Computed values

r²SCAN+rVV10 predicts that a free-standing (001) film of 6 cation layers cut from tetragonal (P42/nmc) ZrO2 (indexed on a 3.6 × 3.6 × 5.2 Å cell, with 1 × (3 O replaced by 2 N) on each face per 26 Å² cell) (remark: not checked against measurements; it may have no barrier to the lower form; only metastable) has a spacing between cation layers 1 and 2 (counted from the surface, mean of both faces) of 2.349 Å, a spacing between cation layers 2 and 3 (counted from the surface, mean of both faces) of 2.603 Å and a spacing between cation layers 3 and 4 (counted from the surface, mean of both faces) of 2.599 Å. r²SCAN+rVV10 predicts that an unsupported 4-cation-layer (001) slab cleaved from ferroelectric o-Hf0.5Zr0.5O2 (Pca21) (P ∥ c, alternating Hf/Zr planes, 1 × (OH⁻ on the P+ face, H⁺ on the P− face) adsorbed per 26 Å²) (remark: not checked against measurements) has a spacing between cation layers 1 and 2 (counted from the polarization's positive face) of 2.426 Å, a spacing between cation layers 2 and 3 (counted from the polarization's positive face) of 2.532 Å and a spacing between cation layers 3 and 4 (counted from the polarization's positive face) of 2.487 Å. r²SCAN+rVV10 gives a free-standing (100) film of 6 cation layers cut from antipolar orthorhombic (Pbca) HfO2 (indexed on a 10.0 × 5.2 × 5.0 Å cell, with 1 × (3 O replaced by 2 N) on each face per 26 Å² cell) (remark: not checked against measurements) a spacing between cation layers 1 and 2 (counted from the surface, mean of both faces) of 2.285 Å, a spacing between cation layers 2 and 3 (counted from the surface, mean of both faces) of 2.670 Å and a spacing between cation layers 3 and 4 (counted from the surface, mean of both faces) of 2.310 Å.